Simulation summary

Crystal, Symmetry, System, Functional, Remark, Result
scandium indium aluminum oxide ScInAl2O6, R3, -, PBE, -, static εr 15
Pt5PdSi3, C2, "(100) surface, 12.3 Å film", PBE, -, work function φ 5.2 eV
MoSTe, Cm, "V substituting for Mo (site 1 of 3), 1 in 9", PBE+D3(BJ), -, substitution energy 0.1 eV
magnesium cadmium oxide Mg4CdO5, Immm, -, PBE, -, orientationally averaged effective hole mass (harmonic average) 1.849 m_0; Voigt–Reuss–Hill shear modulus 90.36 GPa; aggregate Young's modulus Y (VRH) 224.4 GPa; Poisson's ratio from the Hill-averaged bulk and shear moduli 0.242; vL (polycrystal) 7.616 km/s
HfZr2Se6, -, "S substituting for Se in a sheet, 1 in 24", HSE06, -, conduction band minimum below the vacuum level 4.9 eV
Sb2SeTe2, R3m, "two-dimensional structure, 2 layers", HSE06, doubtful, E_vac − E_VBM 4.7 eV
TaNbTe8, P422, "neutral Ta-on-Nb antisite, 40-atom cell, from the pure elements", r2SCAN, doubtful: it includes the strain energy of another functional's geometry, formation enthalpy 0.4 eV
Ga3P2As(11-20), P3m1, 3.9 Å film, r2SCAN, doubtful: it includes the strain energy of another functional's geometry, surface formation energy 0.6 J/m2